Relaxed structures from a DFT study of one impact of a neutral 25 eV C atom on bare Si(100), with buckled dimers (p(2×2)); incident along the normal, aimed at a point 0.1 Å from the highest Si atom, on a line that passes 0.10 Å from Si at the top and 1.82 Å from Si 1.4 Å below the top

They can include metastable forms, forms that only their symmetry keeps from distorting, and reference structures, such as a clean host or a free molecule. Many lattices were held, and may come from another functional. Learned potentials proposed many of the starting structures, and made any amorphous part.

A slab after an impact (32 H and 144 Si atoms), relaxed in r2SCAN with the first 64 atoms held:
176
Lattice="10.8715 10.8715 0 -10.8715 10.8715 0 0 0 25.9" pbc="T T F"
H -1.903 3.509 2
H 3.515 3.532 2.007
H -0.791 4.62 2
H 4.622 4.638 2.007
H -4.622 6.233 2.007
H 0.791 6.251 2
H -3.515 7.339 2.007
H 1.903 7.362 2
H -7.338 8.945 2
H 3.533 8.945 2
H -1.92 8.968 2.007
H 8.951 8.968 2.007
H -6.227 10.056 2
H -0.814 10.074 2.007
H 4.644 10.056 2
H 10.057 10.074 2.007
H -10.057 11.669 2.007
H -4.644 11.687 2
H 0.814 11.669 2.007
H 6.227 11.687 2
H -8.951 12.775 2.007
H -3.533 12.798 2
H 1.92 12.775 2.007
H 7.338 12.798 2
H -1.903 14.381 2
H 3.515 14.404 2.007
H -0.791 15.492 2
H 4.621 15.51 2.007
H -4.622 17.105 2.007
H 0.791 17.123 2
H -3.515 18.211 2.007
H 1.903 18.234 2
Si 0 0 2.928
Si -2.718 2.718 2.928
Si 2.718 2.718 2.928
Si -5.436 5.436 2.928
Si 0 5.436 2.928
Si 5.436 5.436 2.928
Si -8.154 8.154 2.928
Si -2.718 8.154 2.928
Si 2.718 8.154 2.928
Si 8.154 8.154 2.928
Si -5.436 10.872 2.928
Si 0 10.872 2.928
Si 5.436 10.872 2.928
Si -2.718 13.589 2.928
Si 2.718 13.589 2.928
Si 0 16.307 2.928
Si -1.359 1.359 4.287
Si -4.077 4.077 4.287
Si 1.359 4.077 4.287
Si -6.795 6.795 4.287
Si -1.359 6.795 4.287
Si 4.077 6.795 4.287
Si -9.513 9.513 4.287
Si -4.077 9.513 4.287
Si 1.359 9.513 4.287
Si 6.795 9.513 4.287
Si -6.795 12.231 4.287
Si -1.359 12.231 4.287
Si 4.077 12.231 4.287
Si -4.077 14.948 4.287
Si 1.359 14.948 4.287
Si -1.359 17.666 4.287
Si -2.722 5.449 5.613
Si 0.018 8.142 5.635
Si -5.444 8.167 5.644
Si -8.153 10.876 5.616
Si 2.712 10.882 5.635
Si -5.44 13.597 5.634
Si 5.424 13.594 5.629
Si -2.717 16.295 5.62
Si 0.011 19.013 5.614
Si 0.001 2.724 5.651
Si 2.722 5.431 5.664
Si 5.436 8.155 5.663
Si -2.722 10.868 5.653
Si 8.15 10.868 5.662
Si 0.001 13.588 5.663
Si 2.714 16.3 5.661
Si -1.361 4.127 6.97
Si -4.054 6.806 6.964
Si 1.367 6.804 7.024
Si -6.833 9.522 6.985
Si -1.348 9.479 6.979
Si 4.039 9.525 7
Si -9.488 12.218 6.979
Si -4.115 12.232 6.99
Si 1.372 12.211 7.022
Si 6.78 12.275 6.997
Si -6.781 14.94 7.022
Si -1.391 14.949 7.001
Si 4.087 14.927 7.013
Si -4.069 17.619 6.988
Si 1.325 17.665 7
Si -1.328 20.35 6.976
Si -2.72 2.781 8.304
Si -5.408 5.45 8.293
Si -2.694 8.132 8.349
Si -10.814 10.816 8.314
Si 0.02 10.813 8.331
Si 5.453 10.847 8.328
Si -5.502 10.895 8.342
Si -2.756 13.581 8.341
Si -2.622 18.902 8.307
Si 2.671 19.042 8.336
Si -0.042 5.487 8.374
Si 2.75 8.155 8.393
Si -8.148 13.573 8.357
Si 2.664 13.633 8.386
Si -5.39 16.274 8.401
Si -0.074 16.34 8.36
Si -1.262 1.424 9.508
Si 6.928 9.511 9.461
Si 1.392 4.148 9.628
Si -6.79 6.802 9.579
Si -4.103 9.514 9.591
Si -1.373 12.181 9.593
Si -4.034 4.164 9.692
Si 4.197 6.859 9.728
Si 1.291 14.995 9.674
Si -1.367 6.829 9.832
Si 1.34 9.453 9.759
Si -6.854 12.212 9.79
Si -4.078 14.885 9.811
Si -1.381 17.615 9.823
Si 1.335 20.341 9.798
Si 3.348 13.065 10.583
Si 4.908 11.061 10.66
Si 8.239 10.933 10.76
Si 0.025 2.747 10.93
Si -5.457 8.161 10.903
Si -2.738 10.849 10.916
Si 2.736 5.504 10.98
Si 5.652 8.307 11.04
Si -0.016 13.496 10.953
Si 2.76 16.333 10.959
Si -2.762 5.472 11.192
Si -8.211 10.847 11.195
Si -5.465 13.526 11.179
Si 5.515 13.857 11.202
Si -2.698 16.196 11.216
Si -0.045 18.995 11.199
Si 0.008 8.154 11.261
Si 2.537 10.778 11.297
Si 6.602 11.991 12.139
Si 3.819 9.051 12.249
Si 9.267 9.535 12.324
Si 1.07 1.237 12.448
Si -1.348 3.993 12.399
Si 3.937 4.049 12.399
Si -6.674 9.512 12.415
Si -4.098 12.053 12.436
Si 1.392 6.661 12.51
Si -4.268 6.827 12.457
Si -1.389 9.665 12.47
Si -1.204 14.867 12.474
Si 1.354 17.535 12.461
Si 1.064 12.106 12.569
Si 4.218 15.282 12.552
Si -4.132 17.516 12.572
Si 2.261 14.07 12.728
Si 1.866 3.298 13.145
Si -3.456 8.876 13.118
Si 7.105 8.853 13.128
Si 8.666 12.707 13.073
Si -7.485 7.487 13.184
Si -2.06 12.857 13.199
Si 4.805 5.897 13.523
Si 0.709 15.595 13.649
Si 0.357 4.907 13.782
Si 10.215 11.157 13.805
Si 3.202 7.557 13.872
Si -5.027 10.415 13.882
Si -5.865 6.043 14.04
Si -0.581 11.259 14.027

A slab after an impact (32 H and 144 Si atoms), relaxed in r2SCAN with the first 64 atoms held:
176
Lattice="10.8715 10.8715 0 -10.8715 10.8715 0 0 0 25.9" pbc="T T F"
H -1.903 3.509 2
H 3.515 3.532 2.007
H -0.791 4.62 2
H 4.622 4.638 2.007
H -4.622 6.233 2.007
H 0.791 6.251 2
H -3.515 7.339 2.007
H 1.903 7.362 2
H -7.338 8.945 2
H 3.533 8.945 2
H -1.92 8.968 2.007
H 8.951 8.968 2.007
H -6.227 10.056 2
H -0.814 10.074 2.007
H 4.644 10.056 2
H 10.057 10.074 2.007
H -10.057 11.669 2.007
H -4.644 11.687 2
H 0.814 11.669 2.007
H 6.227 11.687 2
H -8.951 12.775 2.007
H -3.533 12.798 2
H 1.92 12.775 2.007
H 7.338 12.798 2
H -1.903 14.381 2
H 3.515 14.404 2.007
H -0.791 15.492 2
H 4.621 15.51 2.007
H -4.622 17.105 2.007
H 0.791 17.123 2
H -3.515 18.211 2.007
H 1.903 18.234 2
Si 0 0 2.928
Si -2.718 2.718 2.928
Si 2.718 2.718 2.928
Si -5.436 5.436 2.928
Si 0 5.436 2.928
Si 5.436 5.436 2.928
Si -8.154 8.154 2.928
Si -2.718 8.154 2.928
Si 2.718 8.154 2.928
Si 8.154 8.154 2.928
Si -5.436 10.872 2.928
Si 0 10.872 2.928
Si 5.436 10.872 2.928
Si -2.718 13.589 2.928
Si 2.718 13.589 2.928
Si 0 16.307 2.928
Si -1.359 1.359 4.287
Si -4.077 4.077 4.287
Si 1.359 4.077 4.287
Si -6.795 6.795 4.287
Si -1.359 6.795 4.287
Si 4.077 6.795 4.287
Si -9.513 9.513 4.287
Si -4.077 9.513 4.287
Si 1.359 9.513 4.287
Si 6.795 9.513 4.287
Si -6.795 12.231 4.287
Si -1.359 12.231 4.287
Si 4.077 12.231 4.287
Si -4.077 14.948 4.287
Si 1.359 14.948 4.287
Si -1.359 17.666 4.287
Si -2.731 5.459 5.619
Si 0.01 8.147 5.637
Si -8.167 10.88 5.632
Si 2.709 10.876 5.621
Si 8.165 10.86 5.647
Si -5.428 13.58 5.629
Si 5.425 13.604 5.61
Si -2.715 16.3 5.623
Si 0.007 19.017 5.619
Si 0 2.721 5.658
Si 2.725 5.43 5.665
Si 5.439 8.145 5.652
Si -5.454 8.175 5.655
Si -2.707 10.863 5.665
Si 0 13.59 5.659
Si 2.709 16.312 5.656
Si 6.777 12.258 6.949
Si -1.319 4.178 6.969
Si -4.048 6.827 6.984
Si 1.363 6.815 7.012
Si -6.846 9.532 7.01
Si -1.308 9.5 7.015
Si 4.022 9.494 6.968
Si -9.513 12.216 7.017
Si -4.101 12.222 6.999
Si 1.382 12.214 7.001
Si -6.785 14.905 6.998
Si 4.091 14.94 6.987
Si -1.387 14.95 7
Si -4.07 17.625 6.987
Si 1.326 17.676 7.006
Si -1.342 20.348 6.986
Si -2.731 2.814 8.285
Si -5.442 5.484 8.295
Si 5.37 10.905 8.304
Si -2.723 13.561 8.347
Si 2.732 13.59 8.344
Si -5.375 16.214 8.346
Si -2.687 18.968 8.321
Si -0.009 5.502 8.39
Si -2.677 8.154 8.366
Si 2.729 8.154 8.384
Si 0.097 10.818 8.385
Si -5.494 10.894 8.362
Si -8.142 13.56 8.377
Si -0.049 16.325 8.356
Si 2.634 19.068 8.37
Si 0.005 21.697 8.358
Si 6.783 9.494 9.546
Si -1.372 1.384 9.606
Si 4.114 6.714 9.606
Si -6.824 6.825 9.608
Si -4.09 9.525 9.62
Si -1.317 12.187 9.622
Si 1.346 14.955 9.631
Si 1.367 4.099 9.651
Si -4.101 4.207 9.748
Si -1.335 6.851 9.834
Si -6.841 12.206 9.823
Si 4.041 12.263 9.825
Si -4.068 14.856 9.8
Si -1.396 17.641 9.804
Si 1.456 9.502 9.863
Si 6.761 12.39 9.883
Si 1.283 20.362 9.858
Si 5.521 8.087 10.892
Si -5.466 8.177 10.923
Si -2.697 10.848 10.941
Si 8.154 10.804 10.94
Si 0.058 13.525 10.942
Si 2.677 16.357 10.925
Si -0.013 2.733 10.967
Si 2.736 5.432 10.992
Si -2.74 5.513 11.202
Si -8.22 10.855 11.232
Si -5.43 13.515 11.212
Si 5.341 13.784 11.212
Si -2.672 16.178 11.169
Si 0.061 8.169 11.259
Si 2.875 10.817 11.327
Si -0.119 19.002 11.26
Si 3.935 3.992 12.45
Si -1.3 4.102 12.435
Si -4.269 6.834 12.448
Si -6.681 9.513 12.446
Si 6.674 12.145 12.414
Si -1.161 14.874 12.443
Si -4.172 17.468 12.444
Si 1.078 1.285 12.462
Si 1.591 6.827 12.499
Si 4.319 9.205 12.495
Si 9.22 9.516 12.52
Si -1.338 9.652 12.473
Si -4.055 12.044 12.465
Si 1.282 12.189 12.486
Si 3.99 15.243 12.522
Si 1.323 17.534 12.472
Si 8.785 12.881 13.032
Si 6.896 8.808 13.069
Si -3.406 8.861 13.135
Si -1.999 12.846 13.15
Si 2.001 14.277 13.173
Si 3.38 18.345 13.163
Si 4.722 5.955 13.393
Si 2.042 3.158 13.482
Si 0.599 4.935 13.496
Si -4.989 10.391 13.882
Si -0.427 11.309 13.898
Si 10.205 11.252 13.855
Si 0.442 15.841 13.899
Si -5.892 5.962 13.975
Si 3.259 7.719 14.002
